Computed values

Q: What does r2SCAN+rVV10 give for tetragonal potassium manganese arsenide KMnAs in P4/nmm (evaluated at temperature T = 300 K)?
A: The lattice thermal conductivity along the a axis within a single 100 nm grain is 5.3 W/mK, the κ$_L$ along b in a single 100 nm grain is 5.3 W/mK and the single-grain lattice thermal conductivity κ$_l$ (c axis, 100 nm grain) is 1.5 W/mK.

Q: What does r2SCAN give for Sr2(CN2)Cl2 in C2/m?
A: The percentage change in lattice constant a for a volume change of 1% is 0.16, the axial strain ε$_b$ (%) at a volume strain of 1% is 0.40 and the per cent change in c-axis length for a unit-cell volume change of 1 per cent is 0.42.

Task: estimate the r2SCAN + SOC result for holes in orthorhombic barium strontium sulfide Ba$_2$SrS$_3$ in Immm.
Answer: S (900 K, doping 1e+18 cm⁻³) 810 uV/K, S (900 K, doping 1e+19 cm⁻³) 612 uV/K, S (900 K, doping 1e+20 cm⁻³) 415 uV/K and S (900 K, doping 1e+21 cm⁻³) 228 uV/K

Task: estimate the HSE06 result for tetragonal CaHI in P4/nmm.
Answer: electronic contribution to the dielectric constant 4.13, index of refraction (n) 2.03, birefringence 0.043, reflectivity below the band gap 0.116 and optical polarizability 8.56 Å³ per formula unit